DFT results

orthorhombic Ca2LaRh(110) slab (Cmcm), film 11.2 angstroms in thickness / vdW-DF3-opt1 / density of states within about 0.2 eV of the Fermi level 0.834 states/eV per atom
tetragonal RhPdGa (I4mm), Pd-site Co (Co_Pd), 1-in-9 replacement / HSE06 / density of states within about 0.4 eV of the Fermi level 0.407 states/eV per atom / spin polarisation near the Fermi level -2.77 % / net spin moment of the cell 2.248 μB / largest spin moment on one atom 2.064 μB
cubic MgScRhPd(110) slab (F-43m), film 6.7 angstroms in thickness / HSE06 / work function 3.97 eV
ZrTiSn2S4Se4 (P-1) / r2SCAN+D3(BJ) / volume 24.0 Å³/atom
orthorhombic cadmium stannate (Cd2SnO4) (Pbam), (010) surface plane, film 9.9 angstroms in thickness / PBEsol / ionization energy 5.98 eV
TaTcIrAl (F-43m), Nb substituting for Ta, 25% Nb / r2SCAN / lattice constant a 6.199 Å / mean distance from the doped site to its 8 nearest neighbours 2.687 Å / change in volume per atom 0.079 %
AgCu9 (P4/m) / HSE06 / density of states within about 0.4 eV of the Fermi level 0.222 states/eV per atom
trigonal Ba2Sr2Ir2O9 (P-3m1) / v2-sregTM / net magnetic moment 0.27 μB/atom
monoclinic magnesium metagermanate (MgGeO3) (P21/m) / HSE06+D3 / mean spacing of the layers 7.388 Å
tetragonal Ir3Si (I4/mcm), Ir-site Rh (Rh_Ir) (13-fold site), 1-in-24 replacement / r2SCAN+SOC (remark: doubtful: it includes the strain energy of another functional's geometry) / substitution energy -0.19 eV
tetragonal ordered CoIn0.2Al0.8(110) slab (P4/mmm), film 8.0 angstroms in thickness / r2SCAN / density of states within about 0.2 eV of the Fermi level 0.699 states/eV per atom
Cs2Zn2STe2 (C2/m), (110) surface, 8.2 Å film / HISS+SOC / ionization energy 4.41 eV